Simulation summary

formula, theory, metal–substrate distance [angstrom]
Cu(111) on Nb2O5(111) (B-type pentoxide structure), r2SCAN+rVV10, 1.64
interface between Cr(110) and GaPO4(01−12), r2SCAN+rVV10, 1.28